DFT results

Compound & Symmetry & Method & Electronic dielectric permittivity ε$_{el}$ (r2SCAN meta-GGA) \\
\hline
lithium calcium aluminum fluoride (LiCAF) & - & DFT (r2SCAN) & 1.99 \\
Mg$_2$ZrSnO$_6$ & R3, No. 146 & DFT (r2SCAN) & 3.74 \\
CsZnAuTe2 & Cmme & DFT (r2SCAN) & 5.73 \\
LaNdO$_2$(O$_2$) & Cm, No. 8 & DFT (r2SCAN) & 4.08 \\
Cs$_2$TlAs$_3$P$_4$ & Cmc2$_1$, No. 36 & DFT (r2SCAN) & 6.05 \\
As4S3 & R3m & DFT (r2SCAN) & 5.76 \\
indium monosulfide & Pnma, No. 62 & DFT (r2SCAN) & 6.78 \\
Sb$_2$Br$_5$Cl & P1, No. 1 & DFT (r2SCAN) & 4.22 \\
KNa$_5$(O$_2$)$_3$ & Amm2, No. 38 & DFT (r2SCAN) & 2.40 \\
GeSi$_7$C$_8$ & Pmm2, No. 25 & DFT (r2SCAN) & 6.65 \\
LiBTe$_2$ & I$\bar{4}$2d, No. 122 & DFT (r2SCAN) & 7.19 \\
Li$_2$GeSe$_3$ & Imm2, No. 44 & DFT (r2SCAN) & 5.36 \\